Calculated properties

Within HSE06, an O vacancy near the interface of amorphous SiO2 on β-Ga2O3(010) (3.1 Å into the amorphous SiO2 from interface 1, at a site bonded to 2 Si) (remark: one site in one model; a metastable level; a nearby site is lower; a lower state of another sort isn't counted; this method missed its lab check) is found to have a vertical level above valence band of β-Ga2O3 (charge +1 to 0) of 3.20 eV, a lattice relaxation energy following the vertical +1 → 0 transition of 2.07 eV and a configuration-coordinate difference ΔQ between the +1 and 0 charge states of 2.5 amu^½ Å.